DFT results

* SiH$_2$I$_2$(ads) → SiHI$_2$(ads) + H(ads) on Me-amd-precovered (3.2 nm⁻²) Co/Si-terminated CoSi(100), 1.56 nm² cell, Me-amd: N,N'-dimethylacetamidinate: rev-vdW-DF2 (remark: not checked against measurements; it may split as it lands; the layer rearranges into a lower form than its reference; the layer has a lower arrangement that the search missed) ΔE$_{rxn}$ (species adsorbed separately) -0.90 eV
* reaction Rh(MeCp)(chd)* + O* → Rh(MeCp)* + cyclo[CH(O)CH2CH2CHCHCH]* on Rh(111), chd: 1,3-cyclohexadiene: r2SCAN+rVV10//rev-vdW-DF2 (remark: this method puts whole depositions too far uphill; the slab's lower magnetic state isn't used) ΔE$_{rxn}$ (species adsorbed separately) -1.83 eV
* Si(100)-(2×1):H with one H per dimer atom, etch step (*Si)2SiI2 → the surface without it + SiI2(g) (SiI2 leaving; once the site has reacted with 1 HI), cell area 1.18 nm²: HSE06-D3(BJ)//r2SCAN+rVV10 (remark: r2SCAN+rVV10 missed its lab check on desorption) energy of reaction to form the isolated products 3.68 eV
* bimolecular surface reaction of Zn(C$_2$H$_5$)$_2$ and WOF$_4$ adsorbates to Zn(C$_2$H$_5$)$_2$F and WOF$_3$ adsorbates on the (110) face of tungsten: RPBE//rev-vdW-DF2 (remark: this method puts whole depositions too far uphill; an adsorbate has partly split) ΔE$_{rxn}$ (species adsorbed separately) -0.60 eV
* the reaction Al(CH3)I2* → AlI2* + CH3* on Al/Cu-terminated η2-CuAl(001) (axes b < c < a): r2SCAN+rVV10//rev-vdW-DF2 (remark: this method puts whole depositions too far uphill) ΔE$_{rxn}$ (species adsorbed separately) 0.24 eV
* elementary step Al(C$_2$H$_5$)$_2$F* → Al(C$_2$H$_5$)F* + C$_2$H$_5$* on the Al-terminated D0₂₃-ZrAl$_3$(110) slab: rev-vdW-DF2 (remark: this method puts whole depositions too far uphill) ΔE$_{rxn}$ (species adsorbed separately) -0.06 eV
* the reaction Cu(hfac)2* → Cu(CF3C(O)CC(CF3)O)(hfac)* + H* on Al/Cu-terminated θ-CuAl2(101), hfac: hexafluoroacetylacetonate: r2SCAN+rVV10//rev-vdW-DF2 (remark: this method puts whole depositions too far uphill; a bond is so stretched that an adsorbate may be little more than its pieces; the surface itself rearranges) ΔE$_{rxn}$ (species adsorbed separately) 0.65 eV
* reaction CH$_3$CH$_2$I* → C$_2$H$_5$* + I* on Ru(0001) precovered with 1.3 COD per nm², 1.59 nm² cell, cod: 1,5-cyclooctadiene: RPBE//rev-vdW-DF2 (remark: not checked against measurements) ΔE$_{rxn}$ (species adsorbed separately) -1.19 eV
* dissociation SiH$_3$CH$_3$* → SiH$_2$CH$_3$* + H* on the mixed Ni/Si-terminated NiSi(111) surface precovered with 1.9 dmap per nm², 1.54 nm² cell, dmap: 1-dimethylamino-2-propoxide: RPBE//rev-vdW-DF2 (remark: not checked against measurements; an adsorbed state may be short-lived; the layer rearranges into a lower form than its reference; the layer has a lower arrangement that the search missed) ΔE$_{rxn}$ (species adsorbed separately) -1.27 eV
* β-Si3N4(0001) with 6.0 NH2 and 6.0 NH per nm², etch step (*N)2SiF2 + PF3(g) → (*N)SiF3 + *N(PF2) (PF3 breaking the Si-N back bond; once the site has reacted with 1 HF; the site also has a dative bond to *NH2), 1.50 nm² cell: RPBE//r2SCAN+rVV10 (remark: not checked against measurements; other bonds change too) product energy relative to the separated reactants 2.55 eV, energy change on forming the product from the separated reactants at the most favourable site identified 1.89 eV
* HfSiO$_4$ in non-crystalline form, reaction Si-O + HCl → Si-Cl + H-O of one molecule with one Si-O bond, at a representative 1.65 Å Si–O bond, with the attacked Si coordinated by 4 O, and the leaving O by 1 Si and 2 Hf at 125° and 137° to that bond: PBE0-D3(BJ) on r2SCAN+rVV10 geometries (remark: the same calculation in r2SCAN+rVV10 missed its lab check on reaction energies; a learned potential made the glass; other bonds change too; the search is unsure in glasses with a metal) energy of the product minus that of the free molecule plus the empty glass 0.96 eV
* surface decomposition of CH$_3$NCH$_2$* to CH$_3$NCH* + H* on the Al termination of Ni$_2$Al$_3$(10-11): RPBE//rev-vdW-DF2 (remark: not checked against measurements) ΔE$_{rxn}$ (species adsorbed separately) 0.07 eV
* bare Ir(111), reaction F* + SiMe3* → SiMe3F (ligand's removal by a reducing agent's fragment; following SiMe3F → SiMe3* + F*; the grafted Si is bonded to one Ir of the surface), 1.02 nm² cell: RPBE//r2SCAN+rVV10 (remark: not checked against measurements; other bonds change too) reaction energy ΔE$_r$ to the isolated products -1.49 eV, ΔE$_{rxn}$ (adsorbed products, before desorption) -0.34 eV, product desorption energy -1.15 eV
* reaction NH* → H* + N* on Al/Co-terminated CoAl(110) precovered with 6.6 Al(CH3) per nm², supercell area of 0.91 nm²: r2SCAN+rVV10//rev-vdW-DF2 (remark: not checked against measurements; an adsorbed state may be short-lived; the slab's lower magnetic state isn't used) ΔE$_{rxn}$ (species adsorbed separately) 0.33 eV
* surface reaction H$_2$O(ads) + I(ads) → HI(ads) + OH(ads) on Pt(111): rev-vdW-DF2 (remark: not checked against measurements) ΔE$_{rxn}$ (species adsorbed separately) 2.19 eV
* decomposition of adsorbed COOH to adsorbed CO and adsorbed OH on Hf/N-terminated HfN(100): rev-vdW-DF2 (remark: not checked against measurements) ΔE$_{rxn}$ (species adsorbed separately) -0.64 eV
* reaction Ru(Me-amd)2(CO)2* → Ru(CH3NC(CH3)NCH2)(Me-amd)(CO)2* + H* on Al/Ru-terminated RuAl(110), Me-amd: N,N'-dimethylacetamidinate: optB88-vdW//rev-vdW-DF2 (remark: this method puts whole depositions too far uphill) ΔE$_{rxn}$ (species adsorbed separately) -0.60 eV
* bond scission in Ta(CH$_3$OH)(CH$_3$O)$_3$N* to give Ta(CH$_3$O)$_3$N* and CH$_3$OH* on the N-terminated ε-TaN(10-11) slab: optB88-vdW//rev-vdW-DF2 (remark: this method puts whole depositions too far uphill) ΔE$_{rxn}$ (species adsorbed separately) -0.72 eV
* hydroxylated rutile SnO$_2$(110) with 4.7 terminal and 4.7 bridging OH groups per nm², reaction O-Sn(NMe2)3* + O → O-Sn(NMe2)2(NMeCH2)* + OH (hydrogen abstraction by a radical; following O-H* + Sn(NMe2)4 → O-Sn(NMe2)3* + HNMe2; the grafted Sn is bonded to one O and one OH of the surface), 1.29 nm² supercell: HSE06-D3(BJ)//r2SCAN+rVV10 (remark: not checked against measurements; its electronic state is in doubt; sensitive to the slab's thickness; the starting surface has a lower form) reaction energy from separated reactants to separated products -2.06 eV
* reaction CH$_2$* → CH* + H* on Si-terminated IrSi(011) (axes b < a < c) precovered with 7.6 Si per nm², supercell area of 1.57 nm²: optB88-vdW//rev-vdW-DF2 (remark: not checked against measurements) ΔE$_{rxn}$ (species adsorbed separately) -0.43 eV
* Ta(110) surface, no adsorbates or surface termination groups, reaction Br* + H* → HBr (ligand's removal by adsorbed hydrogen; following HBr → Br* + H*), 1.23 nm² supercell: rev-vdW-DF2//r2SCAN+rVV10 (remark: not checked against measurements) reaction energy ΔE$_r$ to the isolated products 3.62 eV
* hydroxylated beta-Ga$_2$O$_3$ (010) surface with 5.8 terminal and 5.8 bridging OH groups per square nanometre, reaction O-H* + O-Ga(NMe2)2* → (O)2Ga(NMe2)* + HNMe2 (later ligand exchange; following O-H* + Ga(NMe2)3 → O-Ga(NMe2)2* + HNMe2; the grafted Ga is bonded to one O and one OH of the surface), 1.37 nm² supercell: HSE06-D3(BJ)//r2SCAN+rVV10 (remark: not checked against measurements) reaction energy to separated products at the most favorable site found 0.74 eV
* surface decomposition of SiCl$_3$I* to SiCl$_3$* + I* on the Si termination of Mo$_5$Si$_3$(110): rev-vdW-DF2 (remark: not checked against measurements) ΔE$_{rxn}$ (species adsorbed separately) -1.89 eV
* SiH$_3$CH$_3$* → SiH$_2$CH$_3$* + H* on the Si-terminated TaSi$_2$(10-12) surface with 3.9 N(CH$_3$)$_2$/nm² preadsorbed, supercell area of 1.53 nm²: rev-vdW-DF2 (remark: not checked against measurements; an adsorbed state may be short-lived; the surface itself rearranges) ΔE$_{rxn}$ (species adsorbed separately) -0.88 eV
* *Mo(NH₂)(CO)₄ → *Mo(CO)₄ + *NH₂ on β-Mo₂N(001) (Mo/N-terminated): optB88-vdW//rev-vdW-DF2 (remark: this method puts whole depositions too far uphill; a ligand is bound by another atom than usual; a bond is so stretched that an adsorbate may be little more than its pieces) ΔE$_{rxn}$ (species adsorbed separately) 0.48 eV
* amorphous Ta$_2$O$_5$ surface bearing 4.7 OH groups per nm², reaction O-Zr(C5H5)(NMe2)2* + H2O → O-Zr(C5H5)(NMe2)(OH)* + HNMe2 (co-reactant's ligand exchange; following O-H* + ZrCp(NMe2)3 → O-Zr(C5H5)(NMe2)2* + HNMe2; the grafted Zr is bonded to one O of the surface; one surface proton has also moved), 1.27 nm² supercell: ωB97M-V//r2SCAN+rVV10 (remark: not checked against measurements; one patch of a glass that a learned potential made; other bonds change too; the starting surface has a lower form) reaction energy from separated reactants to separated products -1.79 eV, reaction energy excluding product desorption (separated reactants to adsorbed products) -2.47 eV, product desorption energy 0.68 eV
* reaction Hf(MeCp)2* + H* → Hf(MeCp)* + MeCpH* on Si-terminated HfSi(210) (axes b < c < a), MeCpH: 1-methylcyclopentadiene: optB88-vdW//rev-vdW-DF2 (remark: this method puts whole depositions too far uphill) ΔE$_{rxn}$ (species adsorbed separately) 0.49 eV
* alpha-cristobalite SiO$_2$ (101) surface, single silanol coverage 4.9 /nm², reaction O-W(NtBu)2(NMe2)* + O3 → O-W(NtBu)2(NMeCH2-OOOH)* (oxidant's insertion; following O-H* + W(NtBu)2(NMe2)2 → O-W(NtBu)2(NMe2)* + HNMe2; the grafted W is bonded to one O of the surface), 1.63 nm² supercell: rev-vdW-DF2//r2SCAN+rVV10 (remark: not checked against measurements) reaction energy from separated reactants to product -1.73 eV, best-site reaction energy, separated reactants to product (best of the sites found) -2.30 eV
* reaction of adsorbed TiCl$_4$ with adsorbed Si to form adsorbed TiCl$_3$ and adsorbed SiCl on Si/Ti-terminated Ti$_5$Si$_3$(0001): r2SCAN+rVV10//rev-vdW-DF2 (remark: this method puts whole depositions too far uphill; run without spin, with rev-vdW-DF2's change with spin added; the program warned about an electronic state) ΔE$_{rxn}$ (species adsorbed separately) -0.77 eV
* the reaction SiBr3Cl* → SiBr3* + Cl* on Si-terminated hexagonal MoSi2(10-11): optB88-vdW//rev-vdW-DF2 (remark: not checked against measurements; the surface itself rearranges) ΔE$_{rxn}$ (species adsorbed separately) -0.89 eV
* TiN(100) clean surface, reaction CCTBA → CO* + C11H10Co2O5* (dissociative adsorption), 1.16 nm² supercell: r2SCAN+rVV10 (remark: not checked against measurements) reaction energy from separated reactants to product -2.75 eV, best-site reaction energy, separated reactants to product (best of the sites found) -3.11 eV
* InF$_3$ surface with (01-12) orientation, ligand transfer F* + AlCl(CH3)2 → CH3* + AlFCl(CH3), which hands CH3 to a top In atom (originally bonded to 6 F; already with 2 CH3 in place of as many F), 1.17 nm² supercell: HSE06-D3(BJ)//r2SCAN+rVV10 (remark: not checked against measurements; other bonds change too) reaction energy from the separated reactants to the separated products -0.15 eV, E(adsorbed products) − E(separated reactants) -2.99 eV, E$_{des}$ of the gaseous product 2.84 eV